| crystal | case | method | remark | voltage of the top-side vacuum with respect to the bottom-side vacuum at a path length s of 0.29 Å [V] | voltage of the top-side vacuum with respect to the bottom-side vacuum at a path length s of 0.58 Å [V] | voltage of the top-side vacuum with respect to the bottom-side vacuum at a path length s of 0.88 Å [V] | voltage of the top-side vacuum with respect to the bottom-side vacuum at a path length s of 1.13 Å [V] | voltage of the top-side vacuum with respect to the bottom-side vacuum at a path length s of 1.48 Å [V] | voltage of the top-side vacuum with respect to the bottom-side vacuum at a path length s of 1.74 Å [V] |
|---|---|---|---|---|---|---|---|---|---|
| single-layer Ga2Se3 with an α-In2Se3-type structure | at +2% biaxial strain, uniform polarization reversal at fixed lattice, starting with the fourfold metal below and sixfold above, s is the path length over all atoms | r2SCAN+rVV10 | not checked against measurements | -1.19 | -1.08 | -0.91 | -0.73 | -0.50 | -0.35 |